| Compound | Symmetry | System | Theory | Result |
|---|---|---|---|---|
| Y3AgO6 | P-1 | electrons | HSE06 with spin–orbit coupling | Seebeck coefficient at 600 K (doping 1e+18 per cm³) -688 μV/K; Seebeck coefficient at 600 K (doping 1e+19 per cm³) -490 μV/K; Seebeck coefficient at 600 K (doping 1e+20 per cm³) -294 μV/K; Seebeck coefficient at 600 K (doping 1e+21 per cm³) -118 μV/K |
| Na2TiCl4 | Pbam | - | r2SCAN+U and HSE06 | electronic permittivity 2.74; ionic permittivity 3.53; refractive index 1.65; birefringence 0.059; reflectance below the gap 0.061; electronic polarisability 14.0 Å³ per formula unit |
| CaYS2 | R-3m | - | r²SCAN | superconducting temperature at other mu star (0.10) 0.28 K; superconducting temperature at other mu star (0.16) 0.00 K |
| PtSi$_{2}$ (platinum silicide) | Pnnm | - | r²SCAN | rms displacement at 298 K (Pt, a) 0.067 Å; rms displacement at 298 K (Pt, b) 0.063 Å; rms displacement at 298 K (Pt, c) 0.061 Å; rms displacement at 298 K (Si, a) 0.067 Å; rms displacement at 298 K (Si, b) 0.072 Å; rms displacement at 298 K (Si, c) 0.085 Å |
| intermetallic ErBe$_{13}$ | Fm-3c | - | r²SCAN | superconducting temperature at other mu star without 4f moments (0.10) 0.44 K; superconducting temperature at other mu star without 4f moments (0.16) 0.00 K |
| Cd$_{2}$GeAs$_{4}$ | Pnma | - | r²SCAN | rms displacement along one axis at 298 K (Cd) 0.131 Å; rms displacement along one axis at 298 K (Ge) 0.101 Å; rms displacement along one axis at 298 K (As) 0.105 Å |
| PdP2O7 | P21/c | at 600 K | r²SCAN | lattice thermal conductivity within one 100 nm grain (a) 2.4 W/(m K); lattice thermal conductivity within one 100 nm grain (b) 2.3 W/(m K); lattice thermal conductivity within one 100 nm grain (c) 3.1 W/(m K) |
| Ba$_{6}$SeS$_{5}$ | C2/m | - | r2SCAN+rVV10 | mean phonon frequency (Ba) 89 cm-1; mean phonon frequency (Se) 116 cm-1; mean phonon frequency (S) 175 cm-1 |